Computed values

With DFT-r2SCAN, we obtain for Ba7Nb3O15 (P1) a spontaneous polarisation of 9.8 μC/cm², a switching barrier upper bound of 10.7 meV/atom, a polar well depth upper bound of 10.7 meV/atom, an ideal switching field upper bound of 16.3 MV/cm and a non-polar reference's energy above the crystal of 10.7 meV/atom.
With r²SCAN+U, we obtain for NiAl2GeO6 (R3) a spontaneous polarisation of 119 μC/cm², a switching barrier upper bound of 266 meV/atom, a polar well depth upper bound of 78.1 meV/atom, an ideal switching field upper bound of 138 MV/cm and a non-polar reference's energy above the crystal of 78.1 meV/atom.
Calculations on hexagonal Al₃BC₃ (P6₃cm) with DFT-r2SCAN yield a spontaneous polarisation of 3.9 μC/cm², a switching barrier upper bound of 0.8 meV/atom, a polar well depth upper bound of 0.8 meV/atom, an ideal switching field upper bound of 4.4 MV/cm and a non-polar reference's energy above the crystal of 0.8 meV/atom.
With r²SCAN+U, we obtain for rhombohedral Zn₂FeSbO₆ (R3) a spontaneous polarisation of 56.9 μC/cm², a switching barrier upper bound of 17.0 meV/atom, a polar well depth upper bound of 15.7 meV/atom, an ideal switching field upper bound of 12.7 MV/cm and a non-polar reference's energy above the crystal of 15.7 meV/atom.
Calculations on Ba2ZnHfS5 (Cmc21) with r²SCAN+rVV10 yield a spontaneous polarisation of 24.6 μC/cm², a switching barrier upper bound of 92.5 meV/atom, a polar well depth upper bound of 92.5 meV/atom, an ideal switching field upper bound of 45.0 MV/cm and a non-polar reference's energy above the crystal of 92.5 meV/atom.
With r²SCAN+rVV10, we obtain for hexagonal BaO (P6₃/mmc) a spontaneous polarisation of 0.0 μC/cm².
Calculations on 15R-ZnS with DFT-r2SCAN yield a spontaneous polarisation of 63.7 μC/cm², a switching barrier upper bound of 292 meV/atom, a polar well depth upper bound of 292 meV/atom, an ideal switching field upper bound of 76.6 MV/cm and a non-polar reference's energy above the crystal of 292 meV/atom.
With DFT-r2SCAN, we obtain for beta-NaFeO2-type LiGaSe₂ a spontaneous polarisation of 55.3 μC/cm², a switching barrier upper bound of 151 meV/atom, a polar well depth upper bound of 151 meV/atom, an ideal switching field upper bound of 39.4 MV/cm and a non-polar reference's energy above the crystal of 151 meV/atom.